{"formula": "amorphous In-Zn-O with In:Zn = 1:2", "case": "O atom (bonded to 1 In and 3 Zn; 3.37 Å from the defect) at an O vacancy (charge 0; the missing O was bonded to 4 In; nearest metals In at 1.7 Å, In at 1.8 Å, In at 2.5 Å, Zn at 2.9 Å and In at 2.9 Å)", "xc": "LAK on r²SCAN geometries", "remark": "such values missed their lab check; a learned potential made the glass; includes a lasting rearrangement of the glass", "¹⁷O quadrupolar coupling constant C_Q [MHz]": 3.51}
{"formula": "a-In–Ga–Zn–O with cation ratio In:Ga:Zn = 1:3:2", "case": "O atom (bonded to 1 In, 1 Ga and 2 Zn; 2.96 Å from the defect) at an O vacancy holding one H (charge +1; as H on metal; the missing O was bonded to 1 Ga and 3 Zn; nearest metals Ga at 1.7 Å, Zn at 2.1 Å, Zn at 2.1 Å, Zn at 2.3 Å and Ga at 3.0 Å)", "xc": "r2SCAN", "remark": "not checked against measurements; a learned potential made the glass; without the cell's charged background, about 0.2 eV higher per unit of positive charge; with the core hole its sign may differ", "ΔEB(O 1s, initial state) with respect to the pristine-film O average [eV]": -0.04, "initial-state O 1s core-level binding energy shift relative to the same atom in the defect-free structure [eV]": 0.14}
{"formula": "NH4⁺-assisted Si–O cleavage by aqueous HF2⁻ in the Si(OH)3-OSiH3 model of SiO2", "case": "3 more waters included explicitly, 1 mol dm⁻³ etchant with its components already associated, proceeds associatively", "xc": "r²SCAN-D4/SMD//B3LYP-D4", "remark": "this method missed its lab check; in ωB97M-V/SMD it lies below a neighboring minimum, so is no barrier from that side", "ΔG of TS2 vs. separated reactants (H transfer, 25 °C) [kJ/mol]": 27.2}
{"formula": "gaseous CF2BrCF2Br", "case": "name: 1,2-dibromotetrafluoroethane", "xc": "ωB97X-D3(BJ)", "Hirshfeld (stockholder) charge of each Br atom [e]": 0.01, "Hirshfeld (stockholder) charge of each C atom [e]": 0.11, "Hirshfeld (stockholder) charge of each F atom [e]": -0.06}
{"formula": "clean (100)-oriented TiN surface", "case": "reaction Ru(dmbd)(CO)3 → Ru(dmbd)(CO)2* + CO* (Ru(dmbd)(CO)3 = tricarbonyl(2,3-dimethylbutadiene)ruthenium), 1.16 nm² supercell", "xc": "rev-vdW-DF2//r²SCAN+rVV10", "remark": "not checked against measurements", "energy of the adsorbed products relative to the separated reactants, with surface annealing [eV]": -0.96}
{"formula": "H/Si(100)-(2×1) (1 H on each dimer atom)", "case": "ordered monolayer of the alkene C10H20 (Si-H* + R-CH=CH2 → Si-CH2CH2R*, R = octyl), molecules packed at 3.38 per nm², 2 to a cell", "xc": "BEEF-vdW on rev-vdW-DF2 geometries", "remark": "this kind of calculation missed its lab check; such changes were mostly too negative", "work function change upon coating (vacuum level shift, no band bending) [eV]": -0.71}
{"formula": "bare rutile TiO2(110)", "case": "reaction Hf(NMe2)4 → Hf(NMe2)3* + NMe2* (dissociative adsorption), 1.15 nm² surface cell", "xc": "rev-vdW-DF2//r²SCAN+rVV10", "remark": "not checked against measurements; sensitive to the slab's thickness", "overall reaction energy, from the separated reactants to the product [eV]": -2.70, "ΔE_rxn from the separated reactants to the product, at the most favourable site found [eV]": -3.57}
{"formula": "thermal atomic layer deposition of Rh on Rh(111) from RhCl3 and SiH4, with RhCl3 dosed first", "case": "doses: 10 Pa for 2 s then 100 Pa for 10 s, with 5 s purges", "xc": "a mean-field microkinetic model on rev-vdW-DF2 (worse than guessing on published processes)", "remark": "this model missed its lab check; some by-products' volatility is assumed; by-products leave only because the model's crowding weakens their binding; unlimited, CVD-like growth from an endless supply of gas; growth may be false, as a reactant would probably just condense", "net Rh GPC at 400 °C [atoms/nm²]": 98}